DFT results

formula, system, functional, remark, share of the conduction band edge on Ce [%], spin splitting of the conduction band edge (minority minus majority) [eV]
α-Ga2O3 (R-3c) doped with Ce on 6.25% of the Ga sites (2.6×10²¹ cm⁻³), "periodically doped with neutral impurities, r2SCAN cell parameters from before doping, excluding SOC", r²SCAN, "not checked against measurements; dopant states pin the Fermi level, so the carrier count is an estimate", 2.0, 0.015